Simulation summary

Compound  Space group  Case  Method  Median mean free path (MFP) of heat-conducting phonons [nm]  Median vg of heat-carrying phonons [km s⁻¹]  Median relaxation time τ of the heat carriers [ps]
trigonal AgNiInF₆  P3̄1c  at 300 K  r2SCAN+U  6.7  1.6  3.9